Sr2LaAlGe2O9 (Cmcm) by r2SCAN => magnetic moment 0.00 μB per atom
HfIrSn (F4̄3m) by r2SCAN => shear modulus 50 GPa, Young's modulus 137 GPa
Ti5Ta3N9 (P1) by r2SCAN => shear modulus 189 GPa, Young's modulus 465 GPa
ZrSi2-type titanium digermanide, spin-orbit: if heavy by r2SCAN => logarithmic mean energy of the phonons that couple in r2SCAN, with any correction for spin-orbit coupling 22.2 meV, product of λ and the phonons' mean square energy in r2SCAN, with any correction for spin-orbit coupling 141 meV²